The (0 1 0) surface of Ac2Ge2O7 (P21/c) was studied in r2SCAN, where its specific surface energy equals 0.87 J/m2.
HgAg2P8 (P21/c) was studied in r2SCAN, where its average volume per atom equals 20.2 A^3/atom.
Within HSE06, TaLuPb2O6 (R3) is found to have a calculated band gap of 4.13 eV.
Within HSE06 with spin-orbit coupling where it matters, at 300 K, Li2TiO2 (P63/mmc) is found to have a HSE06 hole DOS mass of 1.33 m_0.
Within r2SCAN, Al4GaFe7 (P-3m1) is found to have a mass per unit volume of 6.27 g/cm³, a formation energy with respect to competing phases of 48 meV per atom, a cohesive energy of 4.33 eV atom⁻¹ and a density of states at the Fermi energy of 0.66 per eV per atom.
Within r²SCAN+rVV10, the (1 2 0) surface of orthorhombic perovskite HfBaS3 is found to have a specific surface energy of 0.85 J/m2.
Ni4Mg3O8 (R-3m) (temperature: 300) was studied in Boltzmann equation in r²SCAN+U, where its mean phonon Γ/ω (r2SCAN+U, 300 K) equals 1.1 % and its off-diagonal share of the phonon thermal conductivity at room temperature in an r2SCAN+U BTE calculation equals 3.28 %.
Within vdW-DF3-opt2, Ti2Nb2C3Cl2 (R3m) is found to have a total magnetic moment per atom of 0.00 Bohr magnetons per atom.
Nb2ZrC3 (P4/nmm) was studied in r2SCAN, where its average volume per atom equals 11.8 A^3/atom.
Within HSE06, TlBiO3 (R3c) is found to have an E_f of -0.81 eV atom⁻¹.
When Ge0.5Si0.5 (alloy, amorphous) is measured, the optical gap is 1.45 eV (film, hydrogenated a-Si,Ge:H, about 50 at.% Ge, glow discharge, Tauc plot). Within HSE06, ordered Ge0.5Si0.5 (R-3m) is found to have a calculated min. direct gap of 1.56 eV, a bandgap calculated with spin–orbit coupling (SOC) of 0.93 eV, a mass per unit volume of 3.91 g/cm³ and a formation energy with respect to competing phases of 12 meV per atom.
Within phonons alone in r²SCAN, at 300 K, Sc3H2S2 (R-3m) (spin-orbit: if heavy) is found to have a phonon-limited electrical resistivity at room temperature of 30.95 μΩ·cm and a r2SCAN electron mean free path at room temperature, including any spin-orbit correction of 6.5 nm.
Within r²SCAN+rVV10, Ga3AsSe3 (R3m) is found to have a shear modulus of elasticity of 33 GPa and an elastic modulus of 83 GPa.
SnMnSr (P4/nmm) (double counting: fixed, bands: r2scan, kelvin: 600, wavelength: 5000) was studied in r²SCAN+DMFT at 600 K with a fixed double counting, where its paramagnetic gap from the DMFT optics calculation equals 0.0 eV, its DMFT reflectance at 5000 nm equals 54 %, its DMFT absorption coefficient at 5000 nm equals 6.4 per μm, its optical spectral weight ratio SW_DMFT/SW_band (0.5 eV cutoff) equals 37 %, its solar absorptance αs of a planar surface (DMFT) equals 56 % and its DMFT luminous transmittance of a 10 nm thick metallic film equals 36 %.
BeZnCu2Te4 (I-42m) (spin-orbit: if heavy) was studied in the Boltzmann equation for a metal (on r²SCAN's electron-phonon coupling, with PBEsol's spin-orbit correction), where its phonon contribution to the electrical resistivity at room temperature at the r2SCAN level, with any spin-orbit coupling (SOC) correction included equals 32.54 μΩ·cm, its lowest principal value of ρe-ph at room temperature from r2SCAN with any correction for spin-orbit interaction equals 28.92 μΩ·cm, its r2SCAN electrical resistivity anisotropy ratio (max/min, including any SOC correction) equals 1.50, its r2SCAN electron mean free path at room temperature, including any spin-orbit correction equals 7.1 nm, its Drude transport lifetime τtr at room temperature equals 13.4 fs and its ρ(300 K) for 8 nm × 8 nm wire (r2SCAN, SOC-corrected where applicable) equals 49.2 μΩ·cm.
Be3Zn4MgTe8 (P-4) was studied in r²SCAN with the gap of HSE06, with independent particles, where its n_max at 633 nm equals 2.80.
Ti2Cu3O6 (C2/m) was studied in r²SCAN+U, where its shear modulus of elasticity equals 36 GPa and its elastic modulus equals 92 GPa.
Within r²SCAN, for the best-conducting or the mean polarisation, AlPt7Sr2As3 (I-4m2) (remark: above a zero of ε1 at 1.33 eV that is too damped to count) is found to have an energy ħω_pl of the lowest plasma resonance (highest-conductivity or mean polarisation) of 15.16 eV.
Within r2SCAN, CdGa4ON4 (P3m1) (no spin) is found to have a calculated band gap of 0.75 eV.
Cu2MgGeO4 (C2/m) was studied in r2SCAN, where its average volume per atom equals 10.9 A^3/atom.
Within an independent-particle absorption spectrum (r²SCAN, shifted to G0W0's gap), Ta2O3Cl3 (Amm2) (gap: G0W0, wavelength: 428, thickness: 500) is found to have a calculated absorption onset relative to the band gap of 0.69 eV, a n(428 nm) of 2.01 and a Δn at 428 nm of 0.272.
BiCu3La3Sb3 (C2) was studied in HSE06, where its calculated band gap equals 0.52 eV.
Within r²SCAN+D4, HfGeSe3 (R3m) is found to have a mass per unit volume of 6.33 g/cm³, a formation energy with respect to competing phases of 27 meV per atom and a density of states at the Fermi energy of 0.10 per eV per atom.
Within r2SCAN, AlGaBeO4 (Pnma) is found to have an average volume per atom of 8.6 A^3/atom.
Within r2SCAN, Ti2GeO6 (Pnnm) is found to have an optical permittivity ε_opt of 5.82, a min ω_opt(Γ) of 85 cm⁻¹, a top of the phonon spectrum at Γ with the LO–TO correction applied of 830 cm⁻¹, a lowest IR-active phonon frequency of 116 cm⁻¹ and a birefringence Δn at zero frequency of 5.60.
Within r²SCAN+rVV10, KB4N4 (P-6m2) is found to have a total magnetic moment per atom of 0.00 Bohr magnetons per atom.
Within HSE06, BiTe2 (C2/m) is found to have a calculated min. direct gap of 0.72 eV.
Within r2SCAN, Lu5Co3 (P4/ncc) is found to have a mass per unit volume of 10.64 g/cm³, a formation energy with respect to competing phases of 77 meV per atom, a cohesive energy of 4.56 eV atom⁻¹ and a density of states at the Fermi energy of 0.73 per eV per atom.
LuGdO3 (Pba2) was studied in r2SCAN, where its MFP below which phonons contribute 50% of κ_lat at room temperature (r²SCAN, BTE) equals 145.1 nm and its r2SCAN BTE 4ph share of heat-carrying phonon scattering at room temperature equals 2.3 %.
columbite-type V2MgO6 was studied in r²SCAN+U, where its bulk elastic modulus equals 150 GPa.
Tc2Nb2C3 (C2/m) was studied in PBEsol, where its shear modulus of elasticity equals 126 GPa and its elastic modulus equals 323 GPa.
Within r2SCAN, ordered CdSe0.5S0.5 (Pmc21) is found to have a lattice thermal conductivity κa at room temperature from r2SCAN BTE calculations of 7.63 W/m·K, a lattice thermal conductivity along the b axis at room temperature (BTE, r2SCAN) of 6.91 W/m·K, a lattice thermal conductivity along the c axis at room temperature (BTE, r2SCAN) of 7.99 W/m·K, a MFP below which phonons contribute 50% of κ_lat at room temperature (r²SCAN, BTE) of 235.0 nm, a κL (avg., isotopically pure, 300 K, r2SCAN-BTE) of 7.64 W/m·K and a r2SCAN BTE 4ph share of heat-carrying phonon scattering at room temperature of 35.5 %.